Calculated properties

According to r2SCAN+U, CuCdO2 in C2/c has a calculated density of 7.67 g/cm³ and a ΔE vs. competing phases of 120 meV per atom.